We ran r²SCAN with a full core hole on a random O atom in InGaZnO4 (amorphous, low density, 5.53 g/cm³) (in the absence of defects) (remark: such values missed their lab check; a learned potential made the glass) and found that its centroid of the O K-edge absorption (over 528 to 548 eV, with 1 eV broadening, calibrated to ZnO's measured peak, mean over the 4 sites where it's bonded to 4 In) is 538.38 eV, its centroid of the O K-edge absorption (over 528 to 548 eV, with 1 eV broadening, calibrated to ZnO's measured peak, mean over the 6 sites where it's bonded to 1 In and 2 Ga) is 538.70 eV, its centroid of the O K-edge absorption (over 528 to 548 eV, with 1 eV broadening, calibrated to ZnO's measured peak, mean over the 10 sites where it's bonded to 1 In, 1 Ga and 1 Zn) is 538.56 eV and its centroid of the O K-edge absorption (over 528 to 548 eV, with 1 eV broadening, calibrated to ZnO's measured peak, mean over the 4 sites where it's bonded to 1 In, 1 Ga and 2 Zn) is 538.66 eV. We ran LAK with a full core hole on r²SCAN geometries on a random O atom in non-crystalline In-Zn oxide of metal composition In:Zn = 1:5 (in the absence of defects) (remark: such values missed their lab check; a learned potential made the glass) and found that its centroid of the O K-edge absorption (over 528 to 548 eV, with 1 eV broadening, calibrated to ZnO's measured peak, mean over the 6 sites where it's bonded to 2 In and 2 Zn) is 538.54 eV, its centroid of the O K-edge absorption (over 528 to 548 eV, with 1 eV broadening, calibrated to ZnO's measured peak, mean over the 4 sites where it's bonded to 1 In and 2 Zn) is 538.33 eV, its centroid of the O K-edge absorption (over 528 to 548 eV, with 1 eV broadening, calibrated to ZnO's measured peak, mean over the 20 sites where it's bonded to 1 In and 3 Zn) is 538.59 eV and its centroid of the O K-edge absorption (over 528 to 548 eV, with 1 eV broadening, calibrated to ZnO's measured peak, mean over the 16 sites where it's bonded to 4 Zn) is 538.50 eV. We ran LAK with a full core hole on r²SCAN geometries on a hydroxyl's O at interstitial H (charge +1) in amorphous In-Ga oxide (In:Ga = 1:5) (remark: such values missed their lab check; a learned potential made the glass; some sites include a lasting rearrangement of the glass) and found that its centroid of the O K-edge absorption (over 528 to 548 eV, with 1 eV broadening, calibrated to ZnO's measured peak, mean over the 14 sites where it's bonded to 2 Ga) is 539.72 eV, its centroid of the O K-edge absorption (over 528 to 548 eV, with 1 eV broadening, calibrated to ZnO's measured peak, mean over the 5 sites where it's bonded to 2 In and 1 Ga) is 539.46 eV, its centroid of the O K-edge absorption (over 528 to 548 eV, with 1 eV broadening, calibrated to ZnO's measured peak, mean over the 9 sites where it's bonded to 1 In and 1 Ga) is 539.66 eV, its centroid of the O K-edge absorption (over 528 to 548 eV, with 1 eV broadening, calibrated to ZnO's measured peak, mean over the 4 sites where it's bonded to 1 In and 2 Ga) is 539.69 eV, its shift of the onset of the O K-edge absorption (relative to the same atom without the defect, mean over 32 sites) is 1.79 eV and its shift of the onset of the O K-edge absorption (relative to the same atom without the defect, lowest of 32 sites) is 0.61 eV. We ran r²SCAN with a full core hole on the O atom (of those within 4 Å) whose 1s level changes most at an O vacancy (charge 0) in amorphous In-Ga-Zn-O (In:Ga:Zn = 4:2:3) (remark: such values missed their lab check; a learned potential made the glass; some sites may ionize in a larger cell; some sites include a lasting rearrangement of the glass) and found that its centroid of the O K-edge absorption (over 528 to 548 eV, with 1 eV broadening, calibrated to ZnO's measured peak, mean over the 4 sites where it's bonded to 3 In and 1 Zn) is 538.21 eV, its centroid of the O K-edge absorption (over 528 to 548 eV, with 1 eV broadening, calibrated to ZnO's measured peak, mean over the 4 sites where it's bonded to 1 In, 1 Ga and 1 Zn) is 538.78 eV, its shift of the onset of the O K-edge absorption (relative to the same atom without the defect, mean over 23 sites) is -0.27 eV, its shift of the onset of the O K-edge absorption (relative to the same atom without the defect, lowest of 23 sites) is -0.93 eV, its shift of the onset of the O K-edge absorption (relative to the same atom without the defect, highest of 23 sites) is 0.20 eV and its scatter (1σ) of the shift of the onset of the O K-edge absorption (over 23 sites) is 0.25 eV.